Calculated properties

Task: estimate the TASK result for oxygen vacancy near the a-HfO2/a-InGaZn4O7 interface (0.2 Å into the amorphous HfO2 from interface 1) (remark: one site in one model; one charge is only metastable; includes a wider rearrangement of the stack; the same calculation in HSE06 missed its lab check).
Answer: ε(+1/0) − E_VBM, a-InGaZn4O7 3.02 eV

Task: estimate the HISS result for an O vacancy with added N near the interface of amorphous Al2O3 on amorphous InGaZn4O7 (0.4 Å into the amorphous Al2O3 from interface 2) (remark: one site in one model; a metastable level in HSE06; the same calculation in HSE06 missed its lab check).
Answer: ε(+1/0) − E_VBM, a-InGaZn4O7 1.91 eV and ε(0/-1) − E_VBM, a-InGaZn4O7 2.17 eV